First-principles data

CuAu-ordered AlGaN2 / r²SCAN / energy of mixing from GaN and AlN in the F-43m structure: 0.542 meV/atom
cubic Al3GaN4 [P-43m] / PW91 (remark: doubtful: it includes the strain energy of another functional's geometry) / energy of mixing from GaN and AlN in the F-43m structure: 1.323 meV/atom